Simulation summary

Task: estimate the r2SCAN+D3(BJ) result for Ca3S2Se [No. 71] (remark: doubtful: it includes the strain energy of another functional's geometry).
Answer: enthalpy of formation -2.48 eV per atom

Task: estimate the SevenNet-l3i5 (machine-learned potential) result for La2InGa3Al4 [No. 38] (uniaxial [001] strain of -1.6%).
Answer: volume per atom 21.5 Å³ per atom